surface reaction Al(CH$_3$)$_2$ClF(a) → Al(CH$_3$)ClF(a) + CH$_3$(a) over Al-terminated TiAl(110) (γ phase)
functional: optB88-vdW//rev-vdW-DF2
remark: the same calculation in rev-vdW-DF2 missed its lab check
activation barrier from the adsorbed reactant: 0.87 eV

one H2 molecule on free-standing pristine hexagonal bilayer SiO2, in its physisorption well
functional: HSE06-D3(BJ) on r2SCAN+rVV10 geometries
computed gap between the filled and empty levels at Γ (in a periodic sheet of 84 atoms): 7.35 eV

peroxide defect formed by hole self-trapping (charge state +2) in a-InGaZnO$_4$, Fermi level at the conduction band minimum, against the perfect film
functional: DD-PBE0
remark: a learned potential made the glass; not checked against measurements, and a related check on crystals missed
standard deviation over sites at the top of the valence band of the formation energy (charge +2): 0.34 eV

dissociative attachment of a free electron to SnH$_2$I$_2$ (gas phase, products SnHI$_2$⁻ and H)
functional: r2SCAN-D4//ωB97X-D3(BJ)
remark: not checked against measurements
thermochemical threshold energy at 0 K: -0.49 eV

beta-Si3N4 in P63/m, Si on N's site next to interstitial H, charge -1, spin 1/2, on the N site with 3 Si at a mean 1.74 Å, about C1 symmetry, nucleus: N with 3 Si at 1.71 to 1.77 Å, 3.26 Å from the atom with the most spin
functional: HSE
remark: this charge is never the stable one
net p spin on the atom (in its PAW sphere): 0.014 electrons

cleavage of the Si–Ge bond by HF in water for the SiH$_2$(OH)-Ge(GeH$_3$)$_3$ cluster model of SiGe, 3 further explicit waters, etchant at 1 mol/L, associative path
functional: r2SCAN-D4/SMD//B3LYP-D4
remark: this method missed its lab check
Gibbs energy of the reactant complex relative to the separated reactants (25 °C): 19.0 kJ/mol
Gibbs energy of the first transition state relative to the separated reactants (Si-F forms and 2 H transfers, 25 °C): 49.2 kJ/mol
Gibbs energy of the first intermediate relative to the separated reactants (adduct, 25 °C): 49.1 kJ/mol
Gibbs energy of the second intermediate relative to the separated reactants (with the bond broken and a new group on the center, 25 °C): 28.9 kJ/mol
Gibbs energy of the third transition state relative to the separated reactants (H transfer, 25 °C): 27.1 kJ/mol
Gibbs energy of the product complex relative to the separated reactants (25 °C): -62.0 kJ/mol

the aqueous oxidation of the Si-Si bond of SiH(OSiH3)2-SiH3 (a cluster model of silicon's native oxide) by H2O2, 3 further explicit waters, etchant at 1 mol/L, multistep oxidation
functional: LC-ωPBE-D3(BJ)/SMD//B3LYP-D4
remark: this method missed its lab check; in ωB97M-V/SMD it lies below a neighboring minimum, so is no barrier from that side
Gibbs energy of the first transition state relative to the separated reactants (Si-O forms and H transfer, 25 °C): 65.8 kJ/mol

180° domain wall on (010) in polar orthorhombic (Pca21) HfO$_2$, with the tetragonal pattern reversed and the polar layers in register, which is locally Pbca, at +1% biaxial strain across the polar axis
functional: HSE06 on r2SCAN+rVV10 geometries
remark: not checked against measurements
computed band gap (of a single domain, on the supercell's k-mesh): 6.1 eV
computed band gap (with the walls, on the supercell's k-mesh): 6.0 eV
valence band edge relative to a single domain's: -0.01 eV
conduction band edge relative to a single domain's: -0.12 eV

gallium(III) nitride, point defect N$_{\mathrm{Ga}}$, charge +3, spin 1/2, about Cs symmetry, nucleus: Ga with 4 N at 1.94 to 1.96 Å, 4.73 Å from the atom with the most spin, mean of 2 alike
functional: DD-PBE0 on HSE06 geometries
remark: the sign means little, as η is near 1
quadrupole coupling eQVzz/h of ⁶⁹Ga: -4.29 MHz

amorphous InGaO_x (In/Ga = 3/1), O atom (bonded to 2 In and 2 Ga; 3.73 Å from the defect) at interstitial H (charge +1; as a hydroxyl; nearest metals Ga at 2.4 Å, In at 2.5 Å, Ga at 2.5 Å, In at 2.6 Å and In at 3.3 Å)
functional: LAK on r2SCAN geometries
remark: such values missed their lab check; a learned potential made the glass; the sign means little, as η is near 1
quadrupole coupling C_Q of ¹⁷O: -2.34 MHz

amorphous mixed oxide of indium, gallium and zinc in the atomic proportions 1:3:2, In atom (bonded to 5 O at 2.08 to 2.16 Å), defect-free, quenched sample 7
functional: r²SCAN
remark: such values missed their lab check, which had only other elements; a learned potential made the glass
quadrupole coupling C_Q of ¹¹⁵In: 259 MHz
field-gradient asymmetry η: 0.49

ionization of the monoanion [SeO$_2$(OH)]⁻ to the dianion [SeO$_3$]²⁻ and H⁺ in aqueous media
functional: r2SCAN-D4/SMD//B3LYP-D4 with no outer waters and a literature proton hydration energy
remark: the same calculation in ωB97M-V/SMD missed its lab check; the method's mean absolute error on like measurements is 4.0 log units
pKa at 25 °C: 16.4

wurtzite AlN co-doped with Be (16.7% of cation sites) and Hf (16.7% of cation sites), stress-free, one quasi-random Al32Be8Hf8N48 cell
functional: r2SCAN+rVV10
static permittivity perpendicular to c (at fixed strain): 10.21
static permittivity along c (at fixed strain): 14.96

the gas-phase dissociative electron attachment e⁻ + MoMeCl3 → MoCl3⁻ + CH3
functional: B2GP-PLYP-D3(BJ)//ωB97X-D3(BJ)
remark: not checked against measurements
thermochemical threshold energy at 0 K: -0.07 eV

amorphous-phase Ga$_2$O$_3$, Ga atom (neighbours O at 1.84, 1.85, 1.87 and 1.89 Å; nearest metal Ga at 2.93 Å; 4.32 Å from the defect) at an O vacancy (charge +1; the missing O was bonded to 3 Ga; nearest metals Ga at 1.7 Å, Ga at 2.1 Å, Ga at 2.4 Å, Ga at 3.2 Å and Ga at 3.4 Å)
functional: r²SCAN
remark: not checked against measurements; a learned potential made the glass; this method's Ga and In couplings were 30 to 70% too small in two measured radicals; the isotropic part lacks core polarization; this form is never the stable one in HSE06
isotropic ⁶⁹Ga hyperfine coupling: 62.0 MHz
principal ⁶⁹Ga hyperfine value (smallest in size): 60.1 MHz
principal ⁶⁹Ga hyperfine value (middle in size): 60.5 MHz
principal ⁶⁹Ga hyperfine value (largest in size): 65.5 MHz

dititanium nitride in P4$_2$/mnm, no. 136, Al diffusion via vacancies, on Ti's site, paired with a vacancy of Ti
functional: optB86b-vdW on r2SCAN geometries
remark: not checked against measurements; activation energies built on it missed their lab check
migration barrier (in all three dimensions): 2.28 eV
top of the highest hop in which the guest moves (above the lowest guest-vacancy pair): 0.85 eV

amorphous InZnO_x (In/Zn = 1/5), O atom (bonded to 2 In and 2 Zn at 1.96 to 2.30 Å), defect-free, quenched sample 2
functional: r2SCAN with semicore states
remark: such values missed their lab check; a learned potential made the glass
quadrupole coupling C_Q of ¹⁷O: 1.67 MHz

amorphous Al$_2$O$_3$ with 7.2×10¹⁴ OH/cm², tricarbonyl(trimethylenemethane)ruthenium adsorbed on a full inhibitor layer of acetylacetone (enol) (bound by Hacac + OH* → C5H7O2* + H2O; 3.6 per nm²), less one molecule per cell,, 1.11 nm² cell
functional: HSE06-D3(BJ)//r2SCAN+rVV10
remark: not checked against measurements; one patch of a glass that a learned potential made; the slab has a lower form
molecular adsorption energy (negative if bound): -0.47 eV

amorphous GaZnO_x (Ga/Zn = 1/1), Ga atom (bonded to 4 O; 3.88 Å from the defect) at an O vacancy (charge +2; the missing O was bonded to 2 Ga and 1 Zn; nearest metals Zn at 2.7 Å, Ga at 2.7 Å, Ga at 3.1 Å, Zn at 3.7 Å and Ga at 3.8 Å)
functional: r²SCAN
remark: such values missed their lab check; a learned potential made the glass; the sign means little, as η is near 1
quadrupole coupling C_Q of ⁷¹Ga: -21.7 MHz
field-gradient asymmetry η: 0.90

clean TiN(100) surface, bis(ethylbenzene)molybdenum adsorbed on a full inhibitor layer of butylphosphonic acid (bound by BuPO3H2 → PC4H10O3* + ½ H2; 5.6 per nm²), less one molecule per cell,, 1.78 nm² cell
functional: rev-vdW-DF2//r2SCAN+rVV10
remark: not checked against measurements; its electronic state is in doubt
molecular adsorption energy (negative if bound): -0.49 eV

a bilayer of α-In2Se3-type Ga2S3 (fourfold side down) in AbBcA AcCbA stacking, sites lettered from the bottom, anions in capitals
functional: optB86b-vdW
remark: not checked against measurements
electrostatic potential step (vacuum above minus below): -2812.1 mV

rutile TiO$_2$–ZrO$_2$ with (001) superlattice ordering, 5 and 1 cation planes in turn, stress-free, space group Cmcm, the ideal rutile cell's axes a ≤ b
functional: GGA-PBEsol
remark: the same calculation in PBEsol on the r2SCAN+rVV10 structure missed its lab check; the rutile cell can't hold a distortion that may lower it
optical permittivity along a: 6.62
optical permittivity along b: 6.62
optical permittivity along c: 7.88

gaseous SnOF, name: fluorooxotin
functional: ωB97M-V//ωB97X-D3(BJ)
change in the anion's energy on relaxing from the neutral's geometry: -0.37 eV

Si–O bond cleavage in Si(OH)F$_2$-OSiH$_3$ (a cluster model of SiO$_2$) by F⁻ in aqueous solution, 6 further explicit waters, etchant at 1 mol/L, associative path
functional: PBE0-D3(BJ)/SMD//B3LYP-D4
remark: this method missed its lab check
Gibbs energy barrier at 25 °C (largest rise from the reactants or any minimum reached first): 50.8 kJ/mol
log10 of the Eyring rate per bond in s⁻¹ (25 °C, 1 mol/L of etchant): 3.9

Al$_3$Hf in I4/mmm, no. 139, point defect Hf$_{\mathrm{i}}$, having pushed one Al off its site, D022 structure
functional: RPBE + dilute-defect thermodynamics
remark: not checked against measurements; may not be converged with the cell's size
effective formation energy at low temperature (stoichiometric crystal): 2.00 eV

elemental silicon, point defect Ga$_{\mathrm{Si}}$
functional: r2SCAN with HSE06 band edges
remark: may be too deep; only probably shallow; this method missed its lab check
transition level above valence band (0/-1): 0.14 eV
transition level below conduction band (0/-1): 1.00 eV
observed: Si (diamond, Fd-3m): defect level above the valence band 72 meV, or 0.072 eV (for Ga, acceptor, substitutional), defect level above the valence band 0.074 eV (for Ga, acceptor)

Mn substituting for Ni at the Σ3 (112)[1-10] symmetric tilt grain boundary in CsCl-type NiAl, 2.49 solute atoms per nm²
functional: PBEsol + Landauer transport
remark: the same calculation in r2SCAN missed its lab check on pure metals' clean boundaries; what a magnetic solute adds depends strongly on the functional; may not be converged
specific resistance of one spin channel alone (spin up): 0.636 fΩ m²
specific resistance of one spin channel alone (spin down): 1.48 fΩ m²

reaction Co(iPr-amd)* → Co* + iPr-amd* on Si-terminated CoSi2(111), iPr-amd: N,N'-diisopropylacetamidinate
functional: harmonic transition-state theory on RPBE//rev-vdW-DF2
remark: the saddle has no imaginary mode on a rigid slab
log10 of the forward rate constant in s⁻¹ (200 °C): -2.9
log10 of the forward rate constant in s⁻¹ (300 °C): -0.3
log10 of the forward rate constant in s⁻¹ (400 °C): 1.6
log10 of the backward rate constant in s⁻¹ (300 °C, per site at unit coverages): 7.5

elementary step N$_2$O* → N$_2$* + O* on CO-covered Ru(0001) with 7.9 preadsorbed CO per nm², 1.02 nm² cell
functional: RPBE//rev-vdW-DF2
remark: the reactant is unbound in this method, so this means little
activation barrier from the adsorbed reactant: 0.54 eV

CH$_3$C(CH$_3$)N + O → CH$_3$C(CH$_2$)N + OH reaction with all species adsorbed on W(110)
functional: harmonic transition-state theory on rev-vdW-DF2
remark: this method missed its lab check on barriers
log10 of the forward rate constant in s⁻¹ (200 °C, per site at unit coverages): -0.3
log10 of the forward rate constant in s⁻¹ (300 °C, per site at unit coverages): 1.9
log10 of the forward rate constant in s⁻¹ (400 °C, per site at unit coverages): 3.5
log10 of the backward rate constant in s⁻¹ (300 °C, per site at unit coverages): 7.2

otherwise H-covered Si(001)-2×1, reaction Cl* + H* → HCl(g) (recombinative desorption) at neighbouring atoms of two dimers in one row (Si-Cl and C-H), 2.36 nm² cell
functional: transition-state theory on r2SCAN+rVV10
remark: this method missed its lab check on barriers; a higher saddle may lie on the way; a lower path may exist; other bonds change too; the products lie above the transition state; the saddle may be that of another motion; the surface rearranged as it relaxed
log10 of the rate constant of crossing the barrier in s⁻¹ (400 °C): -9.5
log10 of the rate constant of crossing the barrier in s⁻¹ (600 °C): -3.8
log10 of the rate constant of crossing the barrier in s⁻¹ (800 °C): -0.2
log10 of the rate constant of crossing the barrier in s⁻¹ (1000 °C): 2.3

the aqueous cleavage of the Ge-Si bond of GeHF2-SiH3 (a cluster model of SiGe) by F⁻, 3 further explicit waters, etchant at 1 mol/L, associative path
functional: PBE0-D3(BJ)/SMD//B3LYP-D4
remark: this method missed its lab check; no saddle was found, so a constrained structure stands in for it; in ωB97M-V/SMD it lies below a neighboring minimum, so is no barrier from that side
Gibbs energy of the first transition state relative to the separated reactants (Ge-F forms, 25 °C): 36.1 kJ/mol